a shorted capacitor of polar (Pca21) Hf0.5Zr0.5O2 (001) between Ti-ended TiN(111) electrodes, 8 cation planes thick, ordered alloy, at -1% biaxial strain, rock-salt TiN strained to fit the film, abrupt single-domain model, polarization counted from cubic fluorite; RPBE on r2SCAN+rVV10 geometries (remark: the same calculation in r2SCAN+rVV10 missed its lab check; includes any change in the interface's bonding); change in electron Schottky barrier height on polarization reversal (P away from minus toward the electrode) -0.03 eV
amorphous In-Zn oxide (In:Zn = 2:1), In atom (bonded to 6 O; 3.84 Å from the defect) at an O vacancy (charge +2; the missing O was bonded to 3 In and 1 Zn; nearest metals In at 2.0 Å, Zn at 2.4 Å, In at 2.5 Å, In at 2.6 Å and Zn at 3.2 Å); HSE06 on r2SCAN geometries (remark: such values missed their lab check, which had only other elements; a learned potential made the glass); ¹¹⁵In quadrupole coupling C_Q (eQV_zz/h) 186 MHz